Simulation summary

According to r2SCAN+rVV10, C5H8ClNO3 (P212121, orthorhombic) has an electron effective mass along the a axis of 1.9 m₀ and an electron effective mass along c of 6.6 m₀.

At the r2SCAN+rVV10 level, KTb(C2O4)(SO4)·H2O (P21/c, monoclinic) shows an electron effective mass me* along the b direction of 1.7 m₀, an electron effective mass at 8° from the normal to the bc plane of 10 m₀ and an electron mass 8° off the c-axis of 12 m₀.

According to r2SCAN+rVV10, Rb2MoO2S2 (C2/c, monoclinic) has an electron effective mass along c of 0.83 m₀ and an electron effective mass me* along the b direction of 1.3 m₀.

According to DFT-r2SCAN, LiCaAs (Pnma) has an electron effective mass me* along the b direction of 0.38 m₀, an electron effective mass along c of 0.76 m₀ and an electron effective mass along the a axis of 1.3 m₀.

At the DFT-r2SCAN level, Y4Zr3O12 (P-1, triclinic) shows an effective electron mass along a direction 3° from [010] of 3.2 m₀, an electron mass 7° off the c-axis of 13 m₀ and an electron effective mass at 4° from the normal to the bc plane of 32 m₀.

At the DFT-r2SCAN level, NaAcF4 (P4/mmm) shows an effective mass of electrons in the (001) plane of 0.50 m₀ and an electron effective mass along c of 0.60 m₀.

According to r2SCAN+rVV10, RbPb2LaBr8 (P2/m) has an electron effective mass me* along the b direction of 0.34 m₀, an electron mass 11° off the c-axis of 1.4 m₀ and an electron effective mass at 11° from the normal to the bc plane of 4.2 m₀.

At the DFT-r2SCAN level, RbBe2RhF8 (R-3m, rhombohedral) shows an effective mass of electrons in the (001) plane of 11 m₀.

At the DFT-r2SCAN level, Sr3Ga3SbSi2O14 (P321, trigonal) shows an effective mass of electrons in the (001) plane of 0.46 m₀ and an electron effective mass along c of 0.45 m₀.

According to DFT-r2SCAN, CaB2S4 (Pbcn, orthorhombic) has an electron effective mass along the a axis of 1.0 m₀, an electron effective mass me* along the b direction of 1.1 m₀ and an electron effective mass along c of 3.7 m₀.

According to DFT-r2SCAN, ZnTeO4 (P2/c, monoclinic) has an electron effective mass at 15° from [101] of 0.25 m₀, an electron effective mass me* along the b direction of 0.27 m₀ and an electron effective mass at 19° from [10−1] of 0.33 m₀.

According to r2SCAN+rVV10, Ra3As2S8 (P-3m1) has an effective mass of electrons in the (001) plane of 0.35 m₀ and an electron effective mass along c of 0.68 m₀.